Simulation summary

[r2SCAN meta-GGA] gamma-NaO5V2: magnetic moment = 0.00 μ_B/atom